DFT results

rev-vdW-DF2 predicts that a free-standing 2D crystal of iron cobalt telluride (FeCoTe2) (P-4m2, no. 115) (1 layer) (remark: doubtful) has a DOS within ~0.2 eV of E_F of 0.639 states/eV per atom.
DFT (PBE) predicts that a neutral F vacancy (10-fold site) in SrCa2F6 (I4/mmm) (36-atom cell) has a computed widest gap in the density of states around E_F of 5.410 eV and a computed ε(lowest unoccupied) − ε(highest occupied) of 0.594 eV.